Calculated properties

amorphous InGaZnO4 (cooled at 270 K/ps), O atom (bonded to 1 In, 1 Ga and 1 Zn; 4.00 Å from the defect) at interstitial H (charge -1; as a hydroxyl; nearest metals Zn at 2.5 Å, In at 2.7 Å, Ga at 2.9 Å, In at 3.0 Å and In at 3.0 Å) by HSE06 on r2SCAN geometries (remark: such values missed their lab check; a learned potential made the glass; it may ionize in a larger cell; metals trap two of the electrons, and in HSE06 such forms are almost never as stable as charge +1) -> quadrupole coupling C_Q of ¹⁷O 5.58 MHz